Simulation summary

With DFT-r2SCAN, we obtain for Cl at the Σ9 (111)/(-1-15)[1-10] asymmetric tilt grain boundary in fcc Cu (Cu-site substitution, solute areal density 3.01 nm⁻²) (remark: a lower structure may exist; the solute changed the boundary's structure) a shortest chlorine-copper distance of 2.32 Å, a minimum Cl-Cl distance of 2.53 Å, a Bader-analysis charge state of the chlorine solute (negative = electrons gained) of -0.50 e and a dilation normal to the GB plane relative to the clean GB of 0.32 Å.

Calculations on the F-loss channel forming SnH₂⁻ in DEA to gaseous SnH₂F with B2GP-PLYP-D3(BJ)//ωB97X-D3(BJ) (remark: not checked against measurements) yield a thermochemical onset at 0 K of 2.72 eV.

With r²SCAN on r²SCAN+rVV10 geometries, we obtain for a free-standing (0001) film of 4 cation layers cut from hexagonal (P-3m1) La2O3 (indexed on a 3.9 × 3.9 × 6.1 Å cell, 2×2 cell, with 5 H2O taken up on each face per 53 Å² cell) (remark: not checked against measurements; the film left that phase as it relaxed, and what it became depends on the search; the phase may yet survive in DFT) a surface excess energy per unit area relative to the parent crystal and gaseous H₂O at 0 K, averaged over both sides of -1.051 J m-2 and an energy relative to the bulk hexagonal (P-3m1) phase and free H2O at 0 K of -438.1 meV per cation.

With ωB97M-V/C-PCM//B3LYP-D4, we obtain for the aqueous cleavage of the Ge-Si bond of GeH(OH)2-SiH3 (a cluster model of SiGe) by F⁻ (3 further explicit waters, etchant at 1 mol/L, an alternative to the lowest path found, direct path with no adduct) (remark: this method missed its lab check; ωB97M-V's barriers for Ge and SiGe are far above those from measured etch rates) a Gibbs energy of activation at 25 °C taken as the largest increase from the reactants or any preceding minimum of 121.0 kJ/mol.

With transition-state theory on r²SCAN+rVV10, we obtain for WF6 adsorbed on a full inhibitor layer of bis(dimethylamino)dimethylsilane (bound by SiMe2(NMe2)2 → SiC4H12N* + C2H6N*; 1.1 per nm²) on pristine TiN(100) (1.78 nm² surface unit cell) (remark: not checked against measurements; with estimated vibrations) an Arrhenius activation energy for molecular desorption (400 °C) of 3.40 eV, a log10(A_des / s⁻¹) for molecular desorption at 400 °C of 17.9, a decadic logarithm of the molecular desorption rate constant in s⁻¹ at 250 °C of -14.9, a decadic logarithm of the molecular desorption rate constant in s⁻¹ at 400 °C of -7.6 and a decadic logarithm of the molecular desorption rate constant in s⁻¹ at 550 °C of -3.0.

With transition-state theory on HSE06-D3(BJ)//r²SCAN+rVV10, we obtain for the reaction Cl* + H* → HCl(g) (recombinative desorption) at neighbouring atoms of two dimers in one row (Si-Cl and Si-H) on Si(001)-2×1, otherwise covered with H, at −3.0% in-plane strain (surface cell area 2.22 nm²) (remark: r2SCAN+rVV10 missed its lab check on barriers; a state with two lone dangling bonds may have a lower, spin-polarized form; the products lie above the transition state; the saddle may be that of another motion) a log10 of the rate coefficient for crossing the barrier, in s⁻¹, at 400 °C of -8.1, a log10 of the rate coefficient for crossing the barrier, in s⁻¹, at 600 °C of -2.9, a log10 of the rate coefficient for crossing the barrier, in s⁻¹, at 800 °C of 0.4 and a log10 of the rate coefficient for crossing the barrier, in s⁻¹, at 1000 °C of 2.7.

With PBE0-D3(BJ)//ωB97X-D3(BJ), we obtain for the gas-phase dissociative ionization e⁻ + MoCl4(NCMe) → MoCl4⁺ + MeCN + 2 e⁻ (NCMe: acetonitrile) (remark: not checked against measurements) a thermochemical onset at 0 K of 9.63 eV.

Calculations on a threefold-coordinated Al with a dangling bond (bonded to three N) near Si₃N₄/Al₀.₂₅Ga₀.₇₅N interfaces on polar Al₀.₂₅Ga₀.₇₅N faces (0.7 Å into the Al0.25Ga0.75N from interface 1, the metal face, (0001), of Al0.25Ga0.75N against Si3N4, total charge 0, reaction: among the atoms of Al-H + HF, a step that breaks Al-H and N-H and forms H-H) with r²SCAN + transition-state theory with a kT/h prefactor (remark: one path at one site in one model; a more direct path may be much lower; not checked against measurements) yield a base-10 logarithm of the zero-point-corrected forward rate in s⁻¹ at 125 °C of 11.0, a base-10 logarithm of the zero-point-corrected forward rate in s⁻¹ at 400 °C of 12.0, a log10(k_rev/s⁻¹) with zero-point energy correction at 125 °C of 7.6 and a log10(k_rev/s⁻¹) with zero-point energy correction at 400 °C of 10.0.